Simulation summary

HSE06-D3(BJ)//r²SCAN+rVV10 predicts that the etch step (*Si)(*SiH)2Si• + SF4(g) → (*Si)(*SiH)2SiF + SF3(g) (the dangling bond taking F from SF4) on Si(110), with one H on each top Si atom (1.25 nm² cell) (remark: a structure isn't fully relaxed; its k-points omit Γ, so the gap may be too wide) has a computed E_g (thin slab with surface states, after the step, any gaseous product desorbed) of 2.51 eV, a highest occupied orbital energy ε_HOMO of the slab relative to E_vac (post-step, any volatile product removed) of -5.69 eV and a lowest unoccupied energy level of the slab relative to vacuum after the reaction step and removal of any gaseous product of -3.18 eV.
HSE06-D3(BJ)//r²SCAN+rVV10 predicts that the etch step *OH + *OH → *O + H2O(g) (H2O forming from OH and a neighbouring OH; once the site has reacted with 2 HF) on bare (10-10) surface of wurtzite ZnO (1.34 nm² slab model) (remark: the initial surface may have a lower form) has a computed electronic band gap of the thin slab prior to the step, with surface states included of 2.53 eV, a vacuum-referenced highest occupied eigenvalue of the slab prior to the step of -7.05 eV and a lowest unoccupied level of the slab relative to the vacuum level before reaction of -4.51 eV.
HSE06-D3(BJ)//r²SCAN+rVV10 predicts that a neutral Sb atom on N's site in H-covered AlN(000-1) (0.75 ML H (per top-layer atom), cell area 1.00 nm²) (remark: includes a rearrangement of the surface; its k-points omit Γ, so the gap may be too wide) has a computed gap of the thin slab with its surface states (with Sb in the third atomic layer) of 2.75 eV, a highest occupied level of the slab (with Sb in the third atomic layer, relative to vacuum) of -3.61 eV, a lowest unoccupied level of the slab (with Sb in the third atomic layer, relative to vacuum) of -0.86 eV, a computed gap of the thin slab with its surface states (with Sb in the fifth atomic layer) of 2.34 eV, a highest occupied level of the slab (with Sb in the fifth atomic layer, relative to vacuum) of -2.98 eV and a lowest unoccupied level of the slab (with Sb in the fifth atomic layer, relative to vacuum) of -0.64 eV.
HSE06-D3(BJ)//r²SCAN+rVV10 predicts that the etch step (*Ge)(*Si)(*SiF)GeF + F2(g) → (*Si)(*SiF)GeF2 + *GeF (F2 breaking the Ge-Ge back bond) on (100)-oriented Si0.5Ge0.5 with a 2×1 surface whose dimer atoms each carry one F (Ge centre, starting bond lengths Ge–F 1.75 Å, Ge–Si 2.40 Å, Ge–Si 2.47 Å, Ge–Ge 2.43 Å, 2.43 Å bond cleaved, surface area per cell 1.22 nm²) (remark: its k-points omit Γ, so the gap may be too wide; one random arrangement of the alloy) has a computed electronic band gap of the thin slab prior to the step, with surface states included of 1.83 eV, a vacuum-referenced highest occupied eigenvalue of the slab prior to the step of -7.37 eV, a lowest unoccupied level of the slab relative to the vacuum level before reaction of -5.54 eV, a computed E_g (thin slab with surface states, after the step, any gaseous product desorbed) of 2.01 eV, a highest occupied orbital energy ε_HOMO of the slab relative to E_vac (post-step, any volatile product removed) of -7.65 eV and a lowest unoccupied energy level of the slab relative to vacuum after the reaction step and removal of any gaseous product of -5.63 eV.
HSE06-D3(BJ)//r²SCAN+rVV10 predicts that the reaction O-AlMe(OiPr)* + NH2 → O-AlMe(OCMe2)* + NH3 (hydrogen abstraction by a radical; following O-H* + AlMe2(OiPr) → O-AlMe(OiPr)* + CH4; the grafted Al is bonded to one O and one OH of the surface) on α-cristobalite SiO2(101) at a hydroxyl coverage of 4.9 nm⁻² (one OH per silanol Si) (lateral cell size 1.63 nm²) has a computed thin-slab band gap with surface states for the starting surface of 6.22 eV, a position of the slab's highest filled level on the vacuum scale prior to the reaction step of -7.50 eV and a slab LUMO energy relative to vacuum before the reaction step of -1.28 eV.
HSE06-D3(BJ)//r²SCAN+rVV10 predicts that the etch step (*N)(*O)2Si(NH2) + HCl(g) → (*N)(*O)2SiCl + NH3(g) (HCl replacing NH2) on a-Si2N2O slab carrying 1.7 NH2, 3.4 OH and 3.4 NH per nm² of surface (1.18 nm² slab cell, reaction at the Si with starting bonds of 1.63 and 1.64 Å to O and 1.71 and 1.72 Å to N, of which the 1.71 Å one is cleaved) (remark: one patch of a glass that a learned potential made; one site of one small amorphous model; the surface is metastable, as it has a lower form) has a computed electronic band gap of the thin slab prior to the step, with surface states included of 5.19 eV, a vacuum-referenced highest occupied eigenvalue of the slab prior to the step of -6.25 eV and a lowest unoccupied level of the slab relative to the vacuum level before reaction of -1.06 eV.
r²SCAN+rVV10 predicts that the etch step COF2(g) → COF (on 1 La and 1 O) + F (on 3 La), with the surface's La-O formed (COF2 breaking its C-F bond) on hexagonal La2O3(0001) with no adsorbates (1.20 nm² slab model) (remark: the saddle covers only a later part of the step) has a computed electronic band gap of the thin slab in the transition structure, with surface states included of 4.43 eV.
HSE06-D3(BJ)//r²SCAN+rVV10 predicts that the etch step *InCl + HCl(g) → *InCl-Cl + H (on 1 As) (HCl splitting its H-Cl bond; once the site has reacted with 1 HCl) on clean In0.5Ga0.5As(110) surface (1.46 nm² slab model) (remark: its k-points omit Γ, so the gap may be too wide; the alloy is an ordered stand-in; the saddle covers only a later part of the step) has a computed electronic band gap of the thin slab in the transition structure, with surface states included of 2.02 eV.
HSE06-D3(BJ)//r²SCAN+rVV10 gives the etch step *OH + *OH → *O + H2O(g) (H2O forming from OH and a neighbouring OH; once the site has reacted with 2 HCl) on clean (010)-oriented β-Ga2O3 surface (1.37 nm² slab model) (remark: the surface is metastable, as it has a lower form) a computed E_g (thin slab with surface states, after the step, any gaseous product desorbed) of 3.04 eV, a highest occupied orbital energy ε_HOMO of the slab relative to E_vac (post-step, any volatile product removed) of -7.18 eV and a lowest unoccupied energy level of the slab relative to vacuum after the reaction step and removal of any gaseous product of -4.15 eV.
HSE06-D3(BJ)//r²SCAN+rVV10 gives a neutral P atom on Si's site in clean Si(001)-2×1, strained by +1.5% in its plane (lateral cell size 2.44 nm²) (remark: its electronic state is in doubt; its k-points omit Γ, so the gap may be too wide; the reference's carrier lies at the surface, so it depends on that one's depth) a computed gap of the thin slab with its surface states (with P in the fourth atomic layer (between the dimer rows)) of 0.13 eV, a highest occupied level of the slab (with P in the fourth atomic layer (between the dimer rows), relative to vacuum) of -4.88 eV, a lowest unoccupied level of the slab (with P in the fourth atomic layer (between the dimer rows), relative to vacuum) of -4.75 eV, a computed gap of the thin slab with its surface states (with P in the fourth atomic layer (under a dimer row)) of 0.27 eV, a highest occupied level of the slab (with P in the fourth atomic layer (under a dimer row), relative to vacuum) of -4.93 eV and a lowest unoccupied level of the slab (with P in the fourth atomic layer (under a dimer row), relative to vacuum) of -4.66 eV.
HSE06-D3(BJ)//r²SCAN+rVV10 gives the reaction O-H* + SnMe4 → O-SnMe3* + CH4 (first ligand exchange) on α-Al2O3(0001) bearing 15.3 bridging OH per nm² (hydroxylated) (lateral cell size 1.37 nm²) a computed thin-slab band gap with surface states for the starting surface of 5.65 eV, a position of the slab's highest filled level on the vacuum scale prior to the reaction step of -6.32 eV, a slab LUMO energy relative to vacuum before the reaction step of -0.67 eV, a computed thin-slab band gap with surface states for the activated complex of 3.90 eV, a computed post-reaction bandgap of the thin slab with surface states included and any volatile product desorbed of 5.47 eV and a highest occupied orbital energy E_HOMO of the reacted slab (vacuum level at zero, any gaseous product desorbed) of -6.28 eV.
HSE06-D3(BJ)//r²SCAN+rVV10 gives the etch step (*Ge)GeHF2 + HF(g) + H2O(g) → *GeH + GeHF3(g) + H2O(g) (HF breaking the last Ge-Ge back bond, with H2O as the proton's relay) on Ge(111), with one H on each top Ge atom (1.25 nm² cell) (remark: its k-points omit Γ, so the gap may be too wide) a computed electronic band gap of the thin slab prior to the step, with surface states included of 1.82 eV, a vacuum-referenced highest occupied eigenvalue of the slab prior to the step of -5.27 eV, a lowest unoccupied level of the slab relative to the vacuum level before reaction of -3.45 eV, a computed electronic band gap of the thin slab in the transition structure, with surface states included of 1.83 eV, a computed E_g (thin slab with surface states, after the step, any gaseous product desorbed) of 1.82 eV and a highest occupied orbital energy ε_HOMO of the slab relative to E_vac (post-step, any volatile product removed) of -4.87 eV.